When TaRu3Al2 (110) in P4/mmm, no. 123 (6.5 Å thick layer) is calculated with DFT (PBEsol), the γ_surf is 2.71 J m⁻².
When Au incorporated on the Cu sublattice (site 3 of 4) in ordered Hf0.5Zr0.5Cu3 in Pmm2, no. 25 (1 of 24 replaced) is calculated with HSEsol, the near-Fermi-level density of states (DOS, window half-width ≈ 0.4 eV) is 0.380 states/eV per atom.
We ran BEEF-vdW on Ga substituting for Sb (site 2 of 3) in hexagonal Sb2Te in P-3m1 (1 in 24) and found that its near-Fermi-level density of states (DOS, window half-width ≈ 0.4 eV) is 0.233 states/eV per atom.
In experiments on MgSO4 (rhombic), the refractive index is 1.56 (at 589 nm). We ran r2SCAN meta-GGA on MgSO4 in F-43m, no. 216 and found that its photon energy at which the absorption coefficient reaches 10 μm⁻¹ is 8.906 eV, its reflectance (589 nm) is 2.494 %, its refractive index at 589 nm is 1.375, its extinction coefficient at 589 nm is 0.000, its refractive index at 193 nm is 1.476 and its extinction coefficient at 193 nm is 0.000.